Simulation summary

At the DFT-r2SCAN level, Ga3Rh2La2 (space group C2/m, No. 12) shows a mean Bader basin volume (La) of 22.7 Å³, a mean Bader basin volume (Rh) of 21.6 Å³ and a mean Bader basin volume (Ga) of 18.3 Å³. At the r2SCAN + SOC level, BNH2F2 (space group Cmc21, No. 36) shows a valence spin splitting of 0.00 meV and a conduction spin splitting of 0.00 meV.